Computed values

SOGGA gives a (100) slab of Pd3Se2 (space group Cmcm) (d_slab = 5.4 Å) a work function Φ of 4.83 eV.